Calculated properties

diamond cubic Si (Fd-3m), substitutional Al impurity next to a substitutional B impurity, charge -1, spin 1/2, about C3v symmetry, nucleus: Si with 4 Si at 2.36 to 2.37 Å, 6.11 Å from the atom with the most spin, mean of 3 alike / PBEsol on HSE06 geometries (remark: probably depends on the cell's size; the isotropic part lacks core polarization) / ²⁹Si a_iso -2.66 MHz / axial component b of the ²⁹Si hyperfine tensor (A∥ = a + 2b) -2.34 MHz
alpha-quartz SiO2 (P3221), Ga at the Si position, charge 0, spin 1/2, about C1 symmetry, nucleus: Si with 4 O at 1.59 to 1.69 Å, 1.69 Å from the atom with the most spin / PBEsol on HSE06 geometries (remark: HSE06, which gave the structure, may spread the hole too far; the isotropic part lacks core polarization) / ²⁹Si a_iso 24.5 MHz / axial component b of the ²⁹Si hyperfine tensor (A∥ = a + 2b) -0.57 MHz
Si2N2O (Cmc21), P on Si's site, charge 0, spin 1/2, about C1 symmetry, nucleus: Si with 1 O at 1.63 Å and 3 N at 1.71 to 1.72 Å, 2.98 Å from the atom with the most spin / r2SCAN on HSE06 geometries (remark: this charge is never the stable one; the isotropic part lacks core polarization) / ²⁹Si a_iso 5.82 MHz / axial component b of the ²⁹Si hyperfine tensor (A∥ = a + 2b) -1.61 MHz
4H-SiC, O at the C position next to H at an interstitial site, 4H polytype, charge 0, spin 1/2, on the quasi-cubic site of C, about C1 symmetry, nucleus: Si with 4 C at 1.88 to 1.89 Å, 3.05 Å from the atom with the most spin / PBEsol on HSE06 geometries (remark: this charge is never the stable one; rough, as it's sensitive to the k-mesh; the isotropic part lacks core polarization) / ²⁹Si a_iso -38.9 MHz / axial component b of the ²⁹Si hyperfine tensor (A∥ = a + 2b) -0.60 MHz
beta-Si3N4, Ti at the Si position next to H at an interstitial site, charge -2, spin 1/2, about Cs symmetry, nucleus: Si with 4 N at 1.69 to 1.76 Å, 3.28 Å from the atom with the most spin, mean of 2 alike / r2SCAN on HSE06 geometries (remark: the isotropic part lacks core polarization) / ²⁹Si a_iso -35.2 MHz / axial component b of the ²⁹Si hyperfine tensor (A∥ = a + 2b) -1.18 MHz
zinc-blende Si0.5Ge0.5 (F-43m), P at the Ge position next to a Si-site vacancy, an ordered alloy, charge -2, spin 1/2, about Cs symmetry, nucleus: Si with 4 Ge at 2.41 to 2.47 Å, 2.47 Å from the atom with the most spin, mean of 2 alike / PBEsol on HSE06 geometries (remark: the isotropic part lacks core polarization) / ²⁹Si a_iso -41.0 MHz / axial component b of the ²⁹Si hyperfine tensor (A∥ = a + 2b) -6.04 MHz